- amorphous In-Ga-Zn oxide (In:Ga:Zn = 2:1:1), O atom (bonded to 1 In, 1 Ga and 1 Zn; 2.75 Å from the defect) at interstitial H (charge -1; as H on metal; nearest metals In at 1.8 Å, Ga at 2.6 Å, Zn at 2.7 Å, Zn at 2.7 Å and In at 2.7 Å): LAK on r2SCAN geometries (remark: such values missed their lab check; a learned potential made the glass; usually not the lowest form at this charge; includes a lasting rearrangement of the glass) electric quadrupole coupling constant C_Q of the O-17 nucleus 5.40 MHz
- non-crystalline In–Ga–Zn oxide with [In]:[Ga]:[Zn] = 4:1:1, O atom (bonded to 3 In; 2.92 Å from the defect) at interstitial H (charge -1; as H on metal; nearest metals Zn at 1.7 Å, In at 2.1 Å, Ga at 2.2 Å, In at 3.2 Å and In at 3.7 Å): r2SCAN (remark: such values missed their lab check; a learned potential made the glass; usually not the lowest form at this charge; includes a lasting rearrangement of the glass) electric quadrupole coupling constant C_Q of the O-17 nucleus 3.29 MHz, quadrupolar asymmetry 0.59
- amorphous Ga-Zn oxide (Ga:Zn = 1:1), O atom (bonded to 2 Ga and 1 Zn; 2.65 Å from the defect) at an O vacancy (charge 0; the missing O was bonded to 1 Ga and 2 Zn; nearest metals Ga at 1.4 Å, Zn at 1.6 Å, Zn at 2.2 Å, Ga at 3.1 Å and Ga at 3.5 Å): LAK on r2SCAN geometries (remark: such values missed their lab check; a learned potential made the glass) electric quadrupole coupling constant C_Q of the O-17 nucleus 4.93 MHz
- non-crystalline In–Ga–Zn oxide with [In]:[Ga]:[Zn] = 10:1:1, O atom (bonded to 4 In; 3.39 Å from the defect) at interstitial H (charge -1; as a hydroxyl; nearest metals In at 2.6 Å, Ga at 2.7 Å, In at 2.7 Å, In at 2.7 Å and In at 2.8 Å): HSE06 on r2SCAN geometries (remark: such values missed their lab check; a learned potential made the glass; it may ionize in a larger cell; metals trap two of the electrons, and in HSE06 such forms are almost never as stable as charge +1) electric quadrupole coupling constant C_Q of the O-17 nucleus 1.42 MHz
- InGaZnO4 with an amorphous structure, O atom (bonded to 1 In, 1 Ga and 2 Zn at 1.97 to 2.12 Å), defect-free, quenched sample 7: r2SCAN (remark: such values missed their lab check; a learned potential made the glass) electric quadrupole coupling constant C_Q of the O-17 nucleus 3.11 MHz, quadrupolar asymmetry 0.06
- Ga2O3 with an amorphous structure, O atom (bonded to 3 Ga; 3.53 Å from the defect) at an O vacancy (charge +2; the missing O was bonded to 3 Ga; nearest metals Ga at 2.1 Å, Ga at 2.4 Å, Ga at 3.0 Å, Ga at 3.2 Å and Ga at 3.5 Å): r2SCAN (remark: such values missed their lab check; a learned potential made the glass; the structure isn't a minimum in HSE06; includes a lasting rearrangement of the glass) electric quadrupole coupling constant C_Q of the O-17 nucleus 6.80 MHz, quadrupolar asymmetry 0.21
- non-crystalline In–Ga–Zn oxide with [In]:[Ga]:[Zn] = 1:1:4, O atom (bonded to 1 In and 3 Zn at 1.94 to 2.13 Å), defect-free, quenched sample 2: r2SCAN (remark: such values missed their lab check; a learned potential made the glass) electric quadrupole coupling constant C_Q of the O-17 nucleus -2.56 MHz, quadrupolar asymmetry 0.77
- amorphous In-Ga-O with In:Ga = 1:2, O atom (bonded to 1 In and 2 Ga; 3.56 Å from the defect) at an O vacancy (charge 0; the missing O was bonded to 2 In and 2 Ga; nearest metals Ga at 1.8 Å, In at 1.8 Å, Ga at 2.2 Å, In at 2.8 Å and Ga at 3.5 Å): HSE06 on r2SCAN geometries (remark: such values missed their lab check; a learned potential made the glass; includes a lasting rearrangement of the glass) electric quadrupole coupling constant C_Q of the O-17 nucleus 5.36 MHz
- non-crystalline In–Ga–Zn oxide with [In]:[Ga]:[Zn] = 1:2:1, O atom (bonded to 3 In and 1 Zn; 2.93 Å from the defect) at an O vacancy (charge 0; the missing O was bonded to 3 In and 1 Ga; nearest metals In at 1.3 Å, Ga at 2.0 Å, In at 2.4 Å, In at 2.5 Å and Zn at 3.1 Å): HSE06 on r2SCAN geometries (remark: such values missed their lab check; a learned potential made the glass) electric quadrupole coupling constant C_Q of the O-17 nucleus 2.55 MHz
- amorphous In-Ga-Zn oxide (In:Ga:Zn = 2:1:3), O atom (bonded to 1 Ga and 3 Zn; to 1 In, 1 Ga and 2 Zn without the defect; 1.94 Å from the defect) at an O vacancy holding two H (charge +2; as one H on metal and a hydroxyl; the missing O was bonded to 1 In and 3 Zn; nearest metals Zn at 1.7 Å, Zn at 2.2 Å, Zn at 2.2 Å, In at 2.5 Å and Zn at 3.0 Å): LAK on r2SCAN geometries (remark: such values missed their lab check; a learned potential made the glass) electric quadrupole coupling constant C_Q of the O-17 nucleus 2.12 MHz
- non-crystalline In–Ga–Zn oxide with [In]:[Ga]:[Zn] = 1:3:6, O atom (bonded to 1 In, 1 Ga and 2 Zn at 1.83 to 2.47 Å), defect-free, quenched sample 1: LAK on r2SCAN geometries (remark: such values missed their lab check; a learned potential made the glass) electric quadrupole coupling constant C_Q of the O-17 nucleus 2.68 MHz
- In2O3 with an amorphous structure, O atom (bonded to 3 In; 3.25 Å from the defect) at an O vacancy (charge 0; the missing O was bonded to 4 In; nearest metals In at 1.8 Å, In at 2.0 Å, In at 2.6 Å, In at 3.0 Å and In at 3.7 Å): LAK on r2SCAN geometries (remark: such values missed their lab check; a learned potential made the glass; it may ionize in a larger cell) electric quadrupole coupling constant C_Q of the O-17 nucleus 5.20 MHz
- non-crystalline In–Ga–Zn oxide with [In]:[Ga]:[Zn] = 1:1:2, O atom (neighbours Ga at 1.80 Å (which has 4 O), Ga at 2.06 Å (6 O), In at 2.11 Å (5 O); 3.51 Å from the defect) at an O vacancy (charge 0; the missing O was bonded to 1 In, 1 Ga and 2 Zn; nearest metals Zn at 1.6 Å, Zn at 1.7 Å, In at 2.1 Å, Ga at 2.9 Å and Ga at 3.7 Å): HSE06 on r2SCAN geometries (remark: such values missed their lab check; a learned potential made the glass; includes a lasting rearrangement of the glass) electric quadrupole coupling constant C_Q of the O-17 nucleus 4.42 MHz, quadrupolar asymmetry 0.73
- non-crystalline In–Ga–Zn oxide with [In]:[Ga]:[Zn] = 3:1:2, O atom (bonded to 2 In and 2 Zn; to 1 In and 2 Zn without the defect; 3.00 Å from the defect) at interstitial H (charge -1; as H on metal; nearest metals Ga at 1.6 Å, Zn at 2.1 Å, In at 3.1 Å, Zn at 3.2 Å and In at 3.3 Å): LAK on r2SCAN geometries (remark: such values missed their lab check; a learned potential made the glass; usually not the lowest form at this charge; includes a lasting rearrangement of the glass) electric quadrupole coupling constant C_Q of the O-17 nucleus 1.42 MHz
- non-crystalline In–Ga–Zn oxide with [In]:[Ga]:[Zn] = 5:1:3, O atom (bonded to 3 In and 1 Zn; 3.36 Å from the defect) at an O vacancy (charge 0; the missing O was bonded to 2 In, 1 Ga and 1 Zn; nearest metals In at 1.6 Å, In at 2.0 Å, Zn at 2.5 Å, Ga at 2.8 Å and Zn at 3.6 Å): LAK on r2SCAN geometries (remark: such values missed their lab check; a learned potential made the glass) electric quadrupole coupling constant C_Q of the O-17 nucleus 1.19 MHz
- amorphous Ga-Zn-O with Ga:Zn = 2:1, O atom (bonded to 2 Ga and 1 Zn; 2.75 Å from the defect) (the higher in coupling of 2 such) at interstitial H (charge -1; as H on metal; nearest metals Ga at 1.6 Å, Zn at 1.8 Å, Ga at 2.9 Å, Ga at 3.2 Å and Zn at 3.2 Å): HSE06 on r2SCAN geometries (remark: such values missed their lab check; a learned potential made the glass; usually not the lowest form at this charge; includes a lasting rearrangement of the glass) electric quadrupole coupling constant C_Q of the O-17 nucleus 5.73 MHz
- non-crystalline In–Ga–Zn oxide with [In]:[Ga]:[Zn] = 2:2:1, O atom (bonded to 1 In, 2 Ga and 1 Zn; 3.81 Å from the defect) at interstitial H (charge -1; as H on metal; nearest metals In at 1.8 Å, In at 2.0 Å, Ga at 2.8 Å, In at 3.1 Å and Zn at 3.2 Å): LAK on r2SCAN geometries (remark: such values missed their lab check; a learned potential made the glass; usually not the lowest form at this charge) electric quadrupole coupling constant C_Q of the O-17 nucleus 3.77 MHz
- amorphous In-Ga oxide (In:Ga = 1:5), O atom (bonded to 3 Ga at 1.84 to 1.98 Å) (the 3rd highest in coupling of 4 such), defect-free, quenched sample 1: r2SCAN with semicore states (remark: such values missed their lab check; a learned potential made the glass) electric quadrupole coupling constant C_Q of the O-17 nucleus 5.78 MHz
- amorphous In-Ga-O with In:Ga = 1:1, O atom (bonded to 2 In and 2 Ga; 3.97 Å from the defect) at interstitial H (charge -1; as H on metal; nearest metals Ga at 1.6 Å, Ga at 2.0 Å, Ga at 2.8 Å, In at 3.2 Å and In at 3.2 Å): LAK on r2SCAN geometries (remark: such values missed their lab check; a learned potential made the glass; usually not the lowest form at this charge) electric quadrupole coupling constant C_Q of the O-17 nucleus 3.58 MHz
- amorphous In-Ga-O with In:Ga = 3:1, O atom (bonded to 3 In and 1 Ga at 1.89 to 2.36 Å), defect-free, quenched sample 2: r2SCAN with semicore states (remark: such values missed their lab check; a learned potential made the glass) electric quadrupole coupling constant C_Q of the O-17 nucleus -2.45 MHz